## Ru2Si [P-62m, #189]
rMS-RPBEl results
calculated band gap: 0.00 eV

## In6AlAs6Sb [R3m]
HISS+SOC results
remark: doubtful: so small a gap may close between the k-points
calculated band gap: 0.05 eV

## CdCu2GeSeSTe2 [Cm, #8]
r2SCAN results
remark: doubtful: the gap is so narrow that the bands may be crossed or inverted
calculated band gap: 0.12 eV

## MgK2GeSe4 [I-42m, #121], +2.4% biaxial strain in the (110) plane
RS-DDH results
calculated band gap: 3.38 eV

## TaF4 (tantalum(IV) fluoride) [I4/mmm, #139], -3% biaxial strain in the (001) plane
r²SCAN+rVV10+SOC results
calculated band gap: 0.00 eV

## AlN (aluminium nitride) [P4_2/mnm, #136], +3% uniaxial strain along [110]
HSE06 results
calculated band gap: 5.07 eV
experiment: unstrained AlN (hexagonal, P63mc): band gap = 6.3 eV

## Zn4BeSe2Te3 [Cm, #8], at 3 GPa
evGW0@r²SCAN results
calculated band gap: 2.79 eV

## Be3Zn3TeSe5 [Cm]
HSE06 results
calculated band gap: 2.89 eV